DFT results

At the DFT (r2SCAN) level, La1 O1 Te2 V1 in C2/m (remark: the magnetic order is undecided) shows a total magnetic moment per atom of 0.44 Bohr magnetons per atom.
At the BEEF-vdW level, Cd1 Mg2 P2 in P-4m2 shows a total magnetic moment per atom of 0.00 Bohr magnetons per atom.
According to r2SCAN+U, CoAlO3 in R3c has a total magnetic moment per atom of 0.00 Bohr magnetons per atom.
According to r2SCAN+rVV10, Cl4 F2 Mo1 W1 in Cm has a total magnetic moment per atom of 0.00 Bohr magnetons per atom.
At the DFT (r2SCAN) level, USbAs in P4/nmm shows a total magnetic moment per atom of 0.00 Bohr magnetons per atom.
At the r2SCAN+rVV10 level, Cs1 K1 Rb2 S4 in P3m1 shows a total magnetic moment per atom of 0.00 Bohr magnetons per atom.
According to DFT (r2SCAN), InP3O9 in Cc has a total magnetic moment per atom of 0.00 Bohr magnetons per atom.
According to DFT (r2SCAN), Al4 Au2 Lu3 in P-62m has a total magnetic moment per atom of 0.00 Bohr magnetons per atom.
According to r2SCAN+U, Cu1 F5 Fe1 in C2/m has a total magnetic moment per atom of 0.00 Bohr magnetons per atom.
At the DFT (r2SCAN) level, Li3Co5O8 in R-3m shows a total magnetic moment per atom of 0.00 Bohr magnetons per atom.
According to DFT (r2SCAN), Fe2Hg3Se2 in I4/mmm has a total magnetic moment per atom of 0.00 Bohr magnetons per atom.
At the DFT (r2SCAN) level, Bi1 In1 Lu2 Ni4 in P4/mmm shows a total magnetic moment per atom of 0.00 Bohr magnetons per atom.